DFT results

With DFT-r2SCAN, we obtain for the Re$_\text{Zr}$ defect in rhombohedral PZT 50/50 (Pb$_{2}$ZrTiO$_{6}$) in R3m, #160 a Bader charge of the Re atom in charge state -3 of 1.72 e.